Computed values

Formula	Space group	Method	Remark	Result
ZnGa2GeO6	R3	PBEsol	-	single-crystal elastic constant C13 117.8 GPa; single-crystal elastic constant C33 319.7 GPa; single-crystal elastic constant C44 62.17 GPa; polycrystalline Poisson's ratio ν (Hill average) 0.326; longitudinal acoustic velocity (polycrystalline average) 7.031 km/s; polycrystalline shear wave velocity 3.574 km/s
Al2S2Te	I4_1md	PBEsol	-	single-crystal elastic constant C13 14.98 GPa; single-crystal elastic constant C33 51.66 GPa; single-crystal elastic constant C44 21.77 GPa; polycrystalline Poisson's ratio ν (Hill average) 0.210; longitudinal acoustic velocity (polycrystalline average) 4.080 km/s; polycrystalline shear wave velocity 2.472 km/s
Al4PAs3	I-42m	PBEsol	-	single-crystal elastic constant C13 57.39 GPa; single-crystal elastic constant C33 112.5 GPa; single-crystal elastic constant C44 53.22 GPa; polycrystalline Poisson's ratio ν (Hill average) 0.271; Vickers hardness H_V from an empirical formula 6.175 GPa; longitudinal acoustic velocity (polycrystalline average) 6.201 km/s
AuYO2	R-3m	PBEsol	-	single-crystal elastic constant C13 100.6 GPa; single-crystal elastic constant C33 291.9 GPa; single-crystal elastic constant C44 8.95 GPa; polycrystalline Poisson's ratio ν (Hill average) 0.394
Ga2InLuN4	I-4	PBEsol	-	single-crystal elastic constant C13 134.2 GPa; single-crystal elastic constant C33 182.2 GPa; single-crystal elastic constant C44 87.86 GPa; polycrystalline Poisson's ratio ν (Hill average) 0.334; longitudinal acoustic velocity (polycrystalline average) 5.576 km/s; polycrystalline shear wave velocity 2.782 km/s
IrTeCl	P3m1	rev-vdW-DF2	-	single-crystal elastic constant C13 22.31 GPa; single-crystal elastic constant C33 29.40 GPa; single-crystal elastic constant C44 14.64 GPa; polycrystalline Poisson's ratio ν (Hill average) 0.270
YLiTe2	P4/mmm	PBEsol	-	single-crystal elastic constant C13 20.27 GPa; single-crystal elastic constant C33 136.7 GPa; single-crystal elastic constant C44 16.19 GPa; polycrystalline Poisson's ratio ν (Hill average) 0.279; longitudinal acoustic velocity (polycrystalline average) 3.951 km/s; polycrystalline shear wave velocity 2.189 km/s
Li5PS	P4/mmm	vdW-DF-cx	-	single-crystal elastic constant C13 26.79 GPa; single-crystal elastic constant C33 71.85 GPa; single-crystal elastic constant C44 49.91 GPa; polycrystalline Poisson's ratio ν (Hill average) 0.162; longitudinal acoustic velocity (polycrystalline average) 7.632 km/s; polycrystalline shear wave velocity 4.848 km/s
HgBe3S3Se	P3m1	BLYP+U	-	single-crystal elastic constant C13 32.74 GPa; single-crystal elastic constant C33 171.5 GPa; single-crystal elastic constant C44 35.31 GPa; polycrystalline Poisson's ratio ν (Hill average) 0.249; longitudinal acoustic velocity (polycrystalline average) 5.127 km/s; polycrystalline shear wave velocity 2.964 km/s
RhRbSe2	R3m	PBEsol	-	single-crystal elastic constant C13 34.91 GPa; single-crystal elastic constant C33 80.18 GPa; single-crystal elastic constant C44 26.77 GPa; polycrystalline Poisson's ratio ν (Hill average) 0.282; longitudinal acoustic velocity (polycrystalline average) 3.998 km/s; polycrystalline shear wave velocity 2.202 km/s
MnPtCaSi2	I-4m2	PBEsol	-	single-crystal elastic constant C13 95.49 GPa; single-crystal elastic constant C33 172.3 GPa; single-crystal elastic constant C44 74.35 GPa; largest local spin magnetic moment μ_spin 1.368 μ_B; polycrystalline Poisson's ratio ν (Hill average) 0.277; longitudinal acoustic velocity (polycrystalline average) 5.536 km/s
Zn3BeTeS3	R3m	GAM	-	single-crystal elastic constant C13 28.99 GPa; single-crystal elastic constant C33 119.2 GPa; single-crystal elastic constant C44 30.67 GPa; polycrystalline Poisson's ratio ν (Hill average) 0.257; longitudinal acoustic velocity (polycrystalline average) 4.981 km/s; polycrystalline shear wave velocity 2.850 km/s
NaCa2SbO	P4/mmm	PBEsol	-	single-crystal elastic constant C13 24.46 GPa; single-crystal elastic constant C33 109.7 GPa; single-crystal elastic constant C44 43.55 GPa; polycrystalline Poisson's ratio ν (Hill average) 0.188; longitudinal acoustic velocity (polycrystalline average) 5.518 km/s; polycrystalline shear wave velocity 3.422 km/s
SnAuBa	P-6m2	PBEsol	doubtful: it relaxed to a cell whose proportions differ from the given one's by over 8%	single-crystal elastic constant C13 36.85 GPa; single-crystal elastic constant C33 31.82 GPa; single-crystal elastic constant C44 24.61 GPa; directionally averaged bare plasma frequency 3.468 eV; Drude plasma frequency for light polarized in the basal plane 3.057 eV; ħω_p,c 4.171 eV
AuNa3C4N4	R3c	PBEsol	-	single-crystal elastic constant C13 13.26 GPa; single-crystal elastic constant C33 37.46 GPa; single-crystal elastic constant C44 3.26 GPa; polycrystalline Poisson's ratio ν (Hill average) 0.379; longitudinal acoustic velocity (polycrystalline average) 3.017 km/s; polycrystalline shear wave velocity 1.330 km/s
CdPb4S5	R-3m	PBEsol	-	single-crystal elastic constant C13 50.25 GPa; single-crystal elastic constant C33 91.44 GPa; single-crystal elastic constant C44 37.00 GPa; polycrystalline Poisson's ratio ν (Hill average) 0.316; longitudinal acoustic velocity (polycrystalline average) 3.658 km/s; polycrystalline shear wave velocity 1.899 km/s